Computed values

We ran r2SCAN+U on CuSn(SO$_4$)$_2$ in P-1 and found that its magnetic moment is 0.00 μB/atom.

When RaLa$_3$Ni$_2$O$_8$ in Amm2 is calculated with r2SCAN+U, the magnetic moment is 0.21 μB/atom.

When Rb$_3$VOF$_5$ in I4mm is calculated with r2SCAN+U, the magnetic moment is 0.10 μB/atom.

When Ra$_2$VBr$_6$ in P2$_1$/c is calculated with r2SCAN+U+rVV10, the magnetic moment is 0.00 μB/atom.

We ran r2SCAN on Sc$_4$ZrZn$_5$ in P4/mmm and found that its magnetic moment is 0.00 μB/atom.

We ran r2SCAN+U on RbLiNpBr$_6$ in P-31c and found that its magnetic moment is 0.33 μB/atom.

When LaAm$_4$O(BO$_3$)$_3$ in Cm is calculated with r2SCAN, the magnetic moment is 1.56 μB/atom.

We ran r2SCAN+rVV10 on Na3Cd2NpSe6 in C2/m and found that its magnetic moment is 0.00 μB/atom.

We ran r2SCAN on Ce2Pt4BeSi3 in P-4m2 and found that its magnetic moment is 0.00 μB/atom.

We ran r2SCAN on Mo$_2$Fe in I4/mcm and found that its magnetic moment is 0.00 μB/atom.

We ran r2SCAN on Sr$_2$IrO$_5$ in Pnma and found that its magnetic moment is 0.00 μB/atom.

When Y$_3$Co$_5$B$_2$ in P4/mbm is calculated with r2SCAN, the magnetic moment is 0.00 μB/atom.

We ran r2SCAN on Gd$_3$TaO$_7$ in P-1 and found that its magnetic moment is 0.00 μB/atom.

We ran r2SCAN on Sr$_2$CuPtO$_6$ in I4/m and found that its magnetic moment is 0.30 μB/atom.

We ran r2SCAN+rVV10 on NbTe2 in R3m and found that its magnetic moment is 0.29 μB/atom.

When Rb3YNp2Se6 in C2/m is calculated with r2SCAN+rVV10, the magnetic moment is 0.67 μB/atom.